First-principles data

| Compound | Space group | Case | Method | Remark | Result |
|---|---|---|---|---|---|
| ordered In₀.₂₅Ga₀.₇₅N | P6₃mc | under +1.12% shear between [11̄00] and [0001] | GGA-PBEsol | without LO-TO splitting | maximum zone-center phonon frequency (no LO-TO splitting) 661 cm^-1 |
| InYAl4N6 | Cm | - | DFT-LDA | doubtful: it includes the strain energy of another functional's geometry | formation energy -1.4 eV atom⁻¹ |